DFT results

r2SCAN+U+rVV10 gives the CaMg7Ni2O10 (0 0 1) surface (C2/m) (against: Si) a semilocal ionisation energy of 4.49 eV and a semilocal electron affinity of 0.63 eV.
r2SCANh gives Lu14AgBi16InO48 (P1) a theoretical band gap of 1.85 eV.
HSE06 predicts that Ag3SF (P-1) has a theoretical band gap of 0.70 eV.
r2SCAN+rVV10 predicts that CaTi2N3 (P-3m1) has an energy of formation of -1.81 eV per atom.
r2SCAN predicts that MgCdNiO4 (Imma) has an energy of formation of -1.58 eV per atom.
r2SCAN+U predicts that Ca14Ti13H2O39 (Pm) has a density of 3.80 g/cm³ and an energy above competing phases of 32 meV/atom.
r2SCAN+rVV10 gives ZnGaON (R3m) a shear modulus of 75 GPa and a Young's modulus of 197 GPa.
r2SCAN gives In2Hf2Ta2N3 (P-3m1) a shear modulus of 92 GPa and a Young's modulus of 236 GPa.